DFT results

free-standing wurtzite (P6_3mc) ZnO(0001) slab with 6 cation layers, 2×2 lateral supercell (A = 36 Å²), F⁻ anions added on the positive polar face and H⁺ cations on the negative one, 1 per face; r2SCAN+rVV10 (remark: not checked against measurements; includes the effect of the field from its faces' net charge); surface excess stress per side of the slab, parallel to the 6.46 Å cell axis (negative if compressive): -3.83 N/m; surface excess stress per side of the slab, at right angles to the 6.46 Å cell axis (negative if compressive): -3.83 N/m; absolute in-plane excess shear stress per surface parallel to the 6.46 Å cell edge: 0.00 N/m